First-principles data

[one-shot HSE06 on r²SCAN+rVV10 orbitals and geometries] freestanding (110)-oriented rutile GeO₂ (P42/mnm) film 6 cation layers thick, 2×1 cell, bare, doped with 1 Hf for Ge per 36 Å² cell, dopants in the outermost cation layer (remark: not checked against measurements): solution energy (taking up monoclinic HfO2 and giving off rutile GeO2) = 1.215 eV per Hf
[r²SCAN on r²SCAN+rVV10 geometries] freestanding (001)-oriented monoclinic ZrO₂ (P21/c) thin film with a thickness of 6 cation layers, 2×1 cell, bare, doped with 1 Hf for Zr per 54 Å² cell, dopants in the middle layers (remark: not checked against measurements): solution energy (taking up monoclinic HfO2 and giving off monoclinic ZrO2) = 0.018 eV per Hf, magnitude of the change on doping in the vacuum-level step = 0.01 eV